PBEsol on HSE06 geometries predicts that the Ga-Pt pair (Ga_Si–Pt_Si) in Si (charge 0, spin 1/2, about Cs symmetry, nucleus: Ga with 3 Si at 2.39 to 2.41 Å and 1 Pt at 2.50 Å, part of the defect, 2.5 Å from the atom with the most spin) has a net unpaired spin inside the atomic Voronoi polyhedron of 0.019 electrons. rev-vdW-DF2//r²SCAN+rVV10 predicts that the reaction O-H* + Ta(NMe2)5 → O-Ta(NMe2)4* + HNMe2 (first ligand exchange) on hydroxylated anatase TiO2(001) (4.7 terminal OH nm⁻²) (surface supercell of 1.28 nm²) (remark: r2SCAN+rVV10 missed its lab check on barriers; no saddle was found; the barrier from the intact adsorbed state is unknown) has an overall energy barrier including desorption (largest rise from any state to a later one) of 0.67 eV. r²SCAN+rVV10//rev-vdW-DF2 gives MoO2Cl2 adsorbed on Mo(321) already carrying 7.2 Cl adatoms per square nanometre (A = 1.11 nm²) (remark: the same calculation in rev-vdW-DF2 missed its lab check on clean surfaces; the layer rearranges into a higher form than its reference, and a lower one may exist; an adsorbed state may be short-lived; it may split as it lands) an adsorption energy penalty vs. the clean surface (positive = weaker binding) of 2.90 eV. DD-RSH-CAM + a hydrogenic model with r²SCAN's band mass predicts that Ru on Bi's site in BiSbTe3 in P2/m (an ordered alloy) (remark: an unsure finite-size correction; spin-orbit coupling matters here, and is left out; less sure for a partly filled d or f shell; this method missed its lab check) has a (0/−1) level relative to the valence band maximum of 0.00 eV and a (0/−1) level's depth below the conduction band minimum of 0.47 eV. LAK on r²SCAN geometries predicts that an O atom (bonded to 1 In and 2 Ga; to 3 Ga without the defect; 2.06 Å from the defect) at an O vacancy holding one H (charge +1; as H on metal; the missing O was bonded to 1 In and 2 Ga; nearest metals Ga at 1.7 Å, In at 2.2 Å, Ga at 2.8 Å, Ga at 3.0 Å and Ga at 3.3 Å) in amorphous In-Ga mixed oxide with a molar In-to-Ga ratio of 1:5 (remark: such values missed their lab check; a learned potential made the glass; includes a lasting rearrangement of the glass) has a ¹⁷O quadrupolar coupling constant C_Q of 5.19 MHz. r²SCAN ΔSCF on r²SCAN+rVV10 geometries gives a C atom (bonded to H and 2 C; C-C 1.40 to 1.46 Å) of intact adsorbed Pt(MeCp)Me3 on bare cubic TaN(100), distorted (coverage 0.65 per nm²) (remark: not checked against measurements; the thin slab distorts; the surface is metastable, as it has a lower form; partly dissociated, with a bond stretched by over 18%; the slab is probably too thin, so it may be 0.4 eV off) a core-level C 1s binding-energy shift (relative to C bonded to H, 2 C and Pt in gaseous Pt(MeCp)Me3, 1.41, 1.43 and 2.33 Å from its heavy neighbours, after adding the adsorbate-free surface's work function) of -2.32 eV, an initial-state part of the C 1s shift (relative to C bonded to H, 2 C and Pt in gaseous Pt(MeCp)Me3, 1.41, 1.43 and 2.33 Å from its heavy neighbours, after adding the adsorbate-free surface's work function) of -0.26 eV and a final-state (screening) part of the C 1s shift (relative to C bonded to H, 2 C and Pt in gaseous Pt(MeCp)Me3, 1.41, 1.43 and 2.33 Å from its heavy neighbours, after adding the adsorbate-free surface's work function) of -2.06 eV. r2SCAN gives interstitial O diffusion in V2N in P-31m (at the highest saddle for 3D diffusion, O coordinated by 6 V, host N displaced off lattice sites) a closest O-V contact of 1.99 Å and an off-centre distance of oxygen from the closest ideal nitrogen site (vacated) of 0.05 Å. ωB97X-D3(BJ) gives the gas-phase HfF4 + SiHCl3 silylation product complex before separation into Hf(SiCl3)F3 and HF (total electron spin 0) a Hf–F distance (bond broken in the reaction) of 2.31 Å, a Mayer bond order of the Hf–F bond broken in the reaction of 0.27, a H–Si distance (bond broken in the reaction) of 2.70 Å, a Mayer bond order of the H–Si bond broken in the reaction of 0.00, a separation of the hafnium and silicon atoms between which the reaction forms a bond of 2.76 Å and a Mayer bond order of the Hf–Si bond formed in the reaction of 0.77. LAK on r²SCAN geometries predicts that a Zn atom (bonded to 4 O at 1.91 to 2.09 Å) in amorphous Ga-Zn mixed oxide with a molar Ga-to-Zn ratio of 1:5 (non-defective cell, melt-quench realization 4) (remark: such values missed their lab check; a learned potential made the glass) has a ⁶⁷Zn quadrupole coupling constant (C_Q) of 27.6 MHz. rev-vdW-DF2 predicts that the reaction Al(C2H5)(MeCp)* → Al(MeCp)* + C2H5* on Al-terminated D023-ZrAl3(110) has a TS Al···C distance (bond cleavage) of 2.28 Å, a transition-state imaginary-mode wavenumber with immobile slab atoms, sign dropped of 76 cm-1, a q_ads(TS), net Bader charge of -0.76 e and a zero-point vibrational energy correction to the forward reaction barrier of -0.02 eV. r²SCAN on r²SCAN+rVV10 geometries gives an O atom (bonded to H and O) of intact adsorbed H2O2 on bare In0.5Ga0.5As(110) (coverage 0.69 per nm²) (remark: the alloy is an ordered stand-in; at best metastable, as a reacted form is lower) a Bader effective charge of oxygen in the ground state of -0.57 e. transition-state theory on RPBE//r²SCAN+rVV10 predicts that the etch step HCl(g) → Cl (on 1 Al) + H (on 1 O), with the surface's O-Al and O-Al parted (HCl splitting its H-Cl bond, starting over Al and O) on a-Al2O3 with F at an areal density of 7.2 × 10¹⁴ cm⁻² (in-plane cell area of 1.11 nm²) (remark: not checked against measurements; a lower path may exist; a surface atom is also pulled from its site; one patch of a glass that a learned potential made; the surface is metastable, as it has a lower form) has a decadic logarithm of the barrier-crossing frequency per vacant site in s⁻¹ from the gas at 1 Torr and 250 °C of 0.7, a decadic logarithm of the barrier-crossing frequency per vacant site in s⁻¹ from the gas at 1 Torr and 600 °C of 1.5, a log10 of the rate constant in s⁻¹ for reaction from the adsorbed state at 25 °C of 5.6 and a log10 of the rate constant in s⁻¹ for reaction from the adsorbed state at 250 °C of 8.8. r²SCAN+rVV10//rev-vdW-DF2 predicts that the reaction Hf(N(CH3)2)3(NH)* → Hf(N(CH3)2)3N* + H* on Hf/N-terminated HfN(100) (remark: the same calculation in rev-vdW-DF2 missed its lab check) has an activation barrier relative to the adsorbed reactant of 1.64 eV. r²SCAN molecular dynamics gives the Ga primary knock-on atom (PKA) in GaN in P6_3mc (WZ, 4 bonds to N, 192-atom cell, 0 K, knock-on ≈3° off [0001], 3° from head-on with a bonded atom, impact parameter b = 0.1 Å to N 1.9 Å ahead, E_PKA = 42.8 eV, single run) a time of maximum potential energy of 76.3 fs, a distance of the primary knock-on atom (PKA) from its initial position when the potential energy is highest of 1.97 Å, a Ga–Ga distance of closest approach in the simulation cell of 1.98 Å, a closest approach between any gallium atom and any nitrogen atom in the cell of 1.25 Å and a N–N distance of closest approach in the simulation cell of 1.36 Å. RPBE ΔSCF on r²SCAN+rVV10 geometries gives a Cl atom (in BCl; bonded to B) of reacted BCl3 (split into BCl (on Ta) and 2 × Cl (on Ta)) on bare Ta(110) (coverage 0.81 per nm²) (remark: not checked against measurements; other products may be lower) a ΔBE(Cl 2p3/2) vs. Cl bonded to B in BCl3(g) (adsorbate-free surface work function Φ added) of -3.56 eV. harmonic transition-state theory on rev-vdW-DF2 gives the WOCl4* → WCl4* + O* step on Si-terminated t-WSi2(112) at a CH3 precoverage of 4.8 nm⁻² (A = 1.24 nm²) (remark: this method missed its lab check on clean surfaces' barriers; includes a transfer of charge that depends on the cell, and is probably overstated; may be too fast, as any rise to the separated fragments isn't counted) a log10 k_fwd (s⁻¹) at 200 °C of -3.4, a log10 k_fwd (s⁻¹) at 300 °C of -0.8 and a log10 k_fwd (s⁻¹) at 400 °C of 1.0. HSE06 predicts that an O vacancy near the interface of HfO2 on GaN(0001) (3.0 Å into the amorphous HfO2 from interface 1, the Ga face, (0001), of GaN against HfO2, at a site bonded to 3 Hf) (remark: one site in one model; the defect moves or rebonds away from this site) has an integrated spin density in charge state +2 of 0.00 μB and a smallest Hf-Hf interatomic distance across the vacant site (charge state +2) of 3.24 Å. r²SCAN+rVV10 predicts that the reaction Si-O + HF → Si-F + H-O of one molecule with one Si-O bond in Na2Si2O5 in the amorphous state (single typical site: bond length 1.67 Å, Si under attack with 4 O neighbors, departing O with 2 Si neighbors and a bond angle of 128°) (remark: not checked against measurements; a learned potential made the glass; other bonds change too; the search is unsure in glasses with a metal) has an energy of the pre-reaction complex relative to the gas-phase molecule and the bare glass of -1.08 eV. LAK ΔSCF on r²SCAN geometries predicts that an O atom (bonded to 3 Hf at 2.00 to 2.14 Å; 2.7 Å from the defect's centre; 4.3 Å into the monoclinic HfO2(001) from the electrode's outer plane) at Mg on Hf's site (2.9 Å into the monoclinic HfO2(001) from the electrode's outer plane) in a stack of Ti3AlC(001)/monoclinic HfO2(001)/Ti3AlC(001) (remark: atoms' shifts narrowly missed their lab check; one small model of the interface; the stack's own moments are left out) has a defect-induced shift in the O 1s binding energy of the same atom of -0.60 eV. r2SCAN predicts that Si-site Nb impurity at the basal 90° Shockley partial dislocation with C core in SiC in P6_3mc (4H polytype, Burgers vector 1/3⟨1-100⟩, line along ⟨11-20⟩, glide plane (0001), core structure: glide set, with the double-period reconstruction, one defect per 12.3 Å of line) (remark: an electronic state is unsure) has a nearest-neighbor distance of Nb at the dislocation core, charge state -1 of 1.87 Å, a Löwdin charge on Nb at the dislocation core in charge state -1 of 1.09 e, a core-centre distance of the minimum-energy site, charge -1 of 0.6 Å and an excess Voronoi volume, in the undecorated dislocation core, of the lowest-energy site for defect charge -1 of 5.9 %. r2SCAN predicts that an ordered substitutional alloy with Nb occupying 1/8 of the Ti sites in TiN in Fm-3m (neutral Ti7NbN8 cell of symmetry Fm-3m, in tension along [100], other stresses relaxed) (remark: not checked against measurements; earlier instabilities weren't tested; the pure host has one before its peak; too small to tell from the k-mesh's error) has a Δσ_ideal/σ_ideal(pure host) of -0.4 %. ωB97X-D3(BJ) predicts that the gas-phase ligand exchange PtH(CH3)(CO)2 + AlH3 → PtH2(CO)2 + AlH2(CH3) has an entropy change of the reaction at 298 K and 1 bar of 20.4 J/(mol K) and a ΔZPVE from reactants to products of 0.6 kJ mol⁻¹. TASK on r²SCAN+rVV10 geometries gives 2H-MoS2 (P63/mmc) with Sn on 4.17% of the Mo sites (7.7×10²⁰ cm⁻³) (bulk layered crystal, periodic array of neutral dopants, at the undoped r2SCAN+rVV10 lattice, site symmetry mm2, no spin-orbit coupling) (remark: not checked against measurements; another form is close in energy, and other methods may prefer it; its carriers are neither clearly free nor bound) an energy of the conduction valley at K relative to the valley between Γ and K (undoped host) of -0.072 eV and a change on doping in the energy of the conduction valley at K relative to the valley between Γ and K of 0.054 eV. rev-vdW-DF2 gives the band of the scissor of NH2 bonded to Hf and Si (one mode per cell) at the reacting site before the step N-Hf(NH2)(NEtMe)2* + NH3 → N-Hf(NH2)2(NEtMe)* + HNEtMe (earlier: Hf(NEtMe)4 binds at N-H and loses NEtMe as HNEtMe, then NH3 replaces the grafted group's NEtMe with NH2, releasing HNEtMe) on β-Si3N4(0001) with 6.0 NH2 and 6.0 NH per nm² (1.5 nm² cell) (remark: such values missed their lab check in r2SCAN+rVV10) a harmonic wavenumber of 1535 cm-1.